Computed values

compound & space group & system & method & remark & result \\
\hline
amorphous oxide of In and Ga in the atomic ratio 2:1 & - & O atom (of a hydroxyl; neighbours In at 2.13 Å (which has 5 O), In at 2.14 Å (6 O); H at 0.977 Å; 0.98 Å from the defect) at interstitial H (charge +1; as a hydroxyl; nearest metals In at 2.6 Å, In at 2.8 Å, In at 2.8 Å, Ga at 3.3 Å and In at 3.6 Å), broadening of 1 eV, energy axis shifted so the ZnO peak matches experiment & LAK with a full core hole on r2SCAN geometries & such values missed their lab check; a learned potential made the glass & onset of the O K-edge absorption (where the cross-section reaches 0.25 Mb) 532.62 eV; centroid of the O K-edge absorption (over 528 to 548 eV) 539.32 eV; peak energy of the O K-edge absorption (1st of 4 peaks) 533.7 eV; peak energy of the O K-edge absorption (2nd of 4 peaks) 536.4 eV; peak energy of the O K-edge absorption (3rd of 4 peaks) 539.3 eV; peak energy of the O K-edge absorption (4th of 4 peaks) 547.3 eV \\
amorphous oxide of In and Zn in the atomic ratio 1:1 & - & O atom (bonded to 2 In and 2 Zn; 3.94 Å from the defect) at an O vacancy (charge 0; the missing O was bonded to 3 In and 1 Zn; nearest metals Zn at 1.6 Å, In at 2.0 Å, In at 2.0 Å, In at 2.9 Å and In at 3.1 Å) & LAK on r2SCAN geometries & such values missed their lab check; a learned potential made the glass & quadrupole coupling C_Q of ¹⁷O 2.71 MHz \\
AlAs (space group F-43m) doped with Te to 1.4×10²¹ cm⁻³ (6.25% substitution of As) & - & periodic neutral impurities, r2SCAN lattice of the undoped host, spin-orbit coupling neglected & TASK on r2SCAN geometries & not checked against measurements & dopant scattering potential for electrons (rms matrix element times cell volume, between states 1.11 Å⁻¹ apart and 0.00 eV from the band edge) 96 eV Å³ \\
clean (111) surface of iridium & - & band of the twist of CH2 bonded to C and Ir (mixed with the wag of CH2 bonded to C and Ir; wag of CH2 bonded to two C; one mode per cell) at the reacting site after the step Ru(EtCp)2 → C14H17Ru* + H* (Ru(EtCp)2 dissociates at a C-H bond of an ethyl's CH3), 1.0 nm² surface cell & DFT-PBEsol & not checked against measurements; the product may have lower forms & infrared intensity (per cell, field normal to the surface) 0.6 km/mol \\
SiO2/4H-SiC (polar faces) & - & Si atom (bonded to 3 C at 1.75 to 1.80 Å; 3.6 Å from the defect's centre; 1.2 Å into the 4H-SiC from the interface at the Si face (0001) of 4H-SiC) at a C dangling bond (backed by three Si, a C adatom over a second-layer C) with N in place of the C (charge 0; 0.3 Å into the amorphous SiO2 from the interface at the Si face (0001) of 4H-SiC) in a stack & PBEsol ΔSCF on HSE06 geometries & atoms' shifts narrowly missed their lab check; one small model of the interface; atoms move off their sites; the frozen core made Si's shifts 12% too large in test molecules & core-level Si 2p binding-energy shift (relative to the same atom without the defect) 0.35 eV; initial-state part of the Si 2p shift (relative to the same atom without the defect) 0.56 eV; final-state (screening) part of the Si 2p shift (relative to the same atom without the defect) -0.21 eV \\
a-Ga2O3 & - & Ga atom (bonded to 4 O; to 5 O without the defect; 3.45 Å from the defect) at interstitial H (charge -1; as a hydroxyl; nearest metals Ga at 2.4 Å, Ga at 2.5 Å, Ga at 2.8 Å, Ga at 3.0 Å and Ga at 3.0 Å) & HSE06 on r2SCAN geometries & such values missed their lab check; a learned potential made the glass; metals trap two of the electrons; includes a lasting rearrangement of the glass & quadrupole coupling C_Q of ⁷¹Ga 22.2 MHz \\
Ti(CH3)Cl3* → TiCl3* + CH3* on C54-TiSi2(111) (Si-terminated) with 17.6 Ti/nm² preadsorbed & - & supercell area of 1.36 nm² & harmonic transition-state theory on rev-vdW-DF2 & this method missed its lab check on clean surfaces' barriers; the program warned about an electronic state; it may split as it lands; may be too fast, as any rise to the separated fragments isn't counted & log10 of the forward rate constant in s⁻¹ (200 °C) 5.6; log10 of the forward rate constant in s⁻¹ (300 °C) 6.9; log10 of the forward rate constant in s⁻¹ (400 °C) 7.9 \\
ScF3(100) at its fivefold site & - & reaction Sc(OiPr)2* + F* + iPrOH(g) → Sc(OiPr)3* + HF(g) at a top Sc atom (originally bonded to 5 F), 1.62 nm² cell & rev-vdW-DF2//r2SCAN+rVV10 & not checked against measurements; a state may be metastable; includes a rearrangement of the surface & reaction energy of the ligand's uptake 0.79 eV \\
α-quartz GeO2 & - & defect pair of a Hf-for-Ge substitution and a Ge monovacancy (Hf_Ge–V_Ge), lowest-energy configuration for each charge state & DD-r2SCAN & the supercell may bias an open shell's anisotropy; depends on the cell's size; not checked against measurements & lowest principal value of the elastic dipole (positive if it expands the crystal) (charge -1, Fermi level at the valence band top) -14.2 eV; middle principal value of the elastic dipole (positive if it expands the crystal) (charge -1, Fermi level at the valence band top) 0.5 eV; highest principal value of the elastic dipole (positive if it expands the crystal) (charge -1, Fermi level at the valence band top) 12.0 eV \\
hafnium zirconium oxide HfZrO4 & Pc, No. 7 & defect pair of an Al-for-Zr substitution and the H interstitial (Al_Zr–H_i), polar orthorhombic phase, Hf and Zr in alternate (001) planes, charge -1, spin 1/2, about C1 symmetry, nucleus: Zr with 7 O at 2.06 to 2.28 Å, 3.47 Å from the atom with the most spin & DFT-HSE06 & hardly checked against measurements for such a metal; this charge is never the stable one; much of the isotropic part may be the PAW potential's error; the isotropic part is numerically unsure by about 3 MHz; the orbital term is left out, and may be large; the isotropic part lacks core polarization & isotropic ⁹¹Zr hyperfine coupling a 9.80 MHz \\
homogeneous gas reaction MoOCl3 + N2H4 → Mo(NH2NH)(OH)Cl3 (addition route) & - & - & PW6B95-D3(BJ)//ωB97X-D3(BJ) & not checked against measurements & reaction enthalpy at 298 K -49.9 kJ/mol \\
HfO2(001) (monoclinic, clean surface) & - & surface Hf atom (bonded to 5 O, and to F of the adsorbate; 0.9 Å below the adsorbate-free surface's top heavy atom) beside intact adsorbed WF6, surface coverage 0.95 nm⁻² & r2SCAN ΔSCF on r2SCAN+rVV10 geometries & its lab check passed, but had no case like this; the surface is metastable, as it has a lower form; its calibration, in a metal, may not carry over; at best metastable, as a reacted form is lower; a bond of the surface opens; less sure for a transition metal in a compound & core-level Hf 4f7/2 binding energy (from the vacuum level of the adsorbate-free surface, calibrated to one measured line) 22.24 eV \\
gaseous Zr(NHMe)(OMe)3 & - & name: trimethoxo(methylamido)zirconium & G0W0@ωB97X-D3(BJ)//ωB97X-D3(BJ) & not checked against measurements & binding energy of occupied level 1 (counted from the highest, with levels of like energy grouped) 8.4 eV; binding energy of occupied level 2 (counted from the highest, with levels of like energy grouped) 9.9 eV; binding energy of occupied level 3 (counted from the highest, with levels of like energy grouped) 10.2 eV; binding energy of occupied level 4 (counted from the highest, with levels of like energy grouped) 10.5 eV; binding energy of occupied level 5 (counted from the highest, with levels of like energy grouped) 10.9 eV; binding energy of occupied level 6 (counted from the highest, with levels of like energy grouped) 11.6 eV \\
corundum (Al2O3) & - & defect pair of a Cl-for-O substitution and a La-for-Al substitution (Cl_O–La_Al), charge 0, spin 1/2, about C1 symmetry, nucleus: O with 4 Al at 1.80 to 1.99 Å, 3.34 Å from the atom with the most spin & r2SCAN on HSE06 geometries & this charge is never the stable one & quadrupole coupling eQVzz/h of ¹⁷O 3.23 MHz; net spin on the atom (in its Voronoi cell) 0.093 electrons \\
model 2 of the amorphous SiO2/amorphous InGaZnO4 heterostructure & - & added F atom (bonded to 2 Zn at 2.07 to 2.13 Å with an angle of 142°; 4.1 Å into the amorphous InGaZnO4 from the interface) at C on O's site with added F (charge +5; 4.4 Å into the amorphous InGaZnO4 from the interface) in a stack & PBEsol ΔSCF on HSE06 geometries & atoms' shifts narrowly missed their lab check; one small model of the interface; includes a wider rearrangement of the stack; an unsure alignment; atoms move off their sites & core-level F 1s binding energy (from the valence band maximum of amorphous InGaZnO4, calibrated to one measured line) 683.37 eV \\
single F-for-O substitution in amorphous-phase InGaZnO4 & - & oxygen position formerly bound to one zinc (1.91 Å) and three indium atoms (2.16, 2.16, 2.29 Å) & DFT-HSE06 & a learned potential made the glass; not checked against measurements; one site in one model & Fermi level, counted upwards from the conduction band minimum, at which the ion takes two electrons and parts into a neutral O vacancy and a distant ion (charge +1) 0.71 eV \\
step CH3OH* → CH2OH* + H* on COD-precovered Ru(0001) (1.3 COD/nm²) & - & 1.59 nm² cell, cod: 1,5-cyclooctadiene & harmonic transition-state theory on RPBE//rev-vdW-DF2 & any barrier to entering the layer is left out & log10 of the reaction probability per collision from the gas (300 °C, if the layer doesn't block it) -11.8 \\
V_S–2H complex near the a-HfO2/monolayer MoS2 interface & - & d = 1.5 Å from interface 1 into ML MoS2 & HSE06+D3(BJ) & one site in one model; the passivant doesn't stay bonded at the defect; its depth differs with its charge; this method missed its lab check & isotropic Mo-95 hyperfine coupling of the atom with the most spin (charge state +3) -24.3 MHz \\
a-InGaZnO (In:Ga:Zn = 3:2:1) & - & In atom (bonded to 5 O at 2.05 to 2.20 Å), no defects, quench #5 & DFT-r2SCAN & such values missed their lab check, which had only other elements; a learned potential made the glass & quadrupole coupling C_Q of ¹¹⁵In 287 MHz; field-gradient asymmetry η 0.47 \\
Nb impurity at the coincidence-matched Mo(110)/bilayer-graphene heterointerface & - & one solute atom in 1.12 nm², cells matched 16:22 at the surfaces, in-plane twist 6.2°, graphene strains -0.1% and -2.6% & r2SCAN+rVV10 & the same calculation in r2SCAN missed its lab check; an idealized interface, with no sites tried inside the graphene & Rice-Wang change in the work of separation per solute atom (negative if embrittling) (solute on the Mo fracture surface) 0.35 eV; change in the work of separation per area (solute on the Mo fracture surface) 0.05 J/m² \\
(100) surface of LiF & - & ligand transfer F* + BFCl2 → Cl* + BF2Cl, which hands Cl to a top Li atom (originally bonded to 5 F), 1.18 nm² supercell & r2SCAN+rVV10 & not checked against measurements & adsorption energy before reaction (negative if bound) -0.97 eV; reaction energy (from the separated reactants to the separated products) -0.34 eV; reaction energy (from the separated reactants to the adsorbed products, before desorption) -0.70 eV; desorption energy of the gaseous product 0.35 eV \\
hexagonal GaN & - & defect pair of a Zn-for-Ga substitution and a Zn-for-Ga substitution (Zn_Ga–Zn_Ga), charge 0, spin 1, about Cs symmetry, nucleus: N with 3 Ga at 1.92 to 1.94 Å and 1 Zn at 2.02 Å, 3.21 Å from the atom with the most spin, mean of 2 alike & r2SCAN on HSE06 geometries & probably depends on the cell's size & net spin on the atom (in its Voronoi cell) 0.140 electrons \\
aqueous-phase scission of the tantalum–oxygen bond in TaO(OH)2-OTaO(OH)2 (a molecular model for Ta2O5) by the OH⁻ ion & - & without additional explicit water molecules, etchant 1 mol L⁻¹, hydrolysis route & ωB97M-V/SMD//B3LYP-D4 & this method missed its lab check; the change with temperature is unreliable; rough, as its top isn't a saddle; the metal has fewer neighbors than in many solids, so may react far more easily than its film; the metal may hold too few waters; with so few waters the barrier may be far off; ωB97M-V's barriers on metals are below measured ones; forms with a further bridge, which can be much lower, were left out & Gibbs energy barrier at 80 °C (largest rise from the reactants or any minimum reached first) 70.1 kJ/mol; log10 of the Eyring rate per bond in s⁻¹ (80 °C, 1 mol/L of etchant) 2.5 \\
Mo & Im-3m, No. 229 & C_i–P_Mo defect pair, pair at 1.76 Å in a cell of 108 lattice sites, no bridging host atoms, 5 Mo in the first shell of C & DFT-r2SCAN & - & displacement of P off the lattice site 0.49 Å \\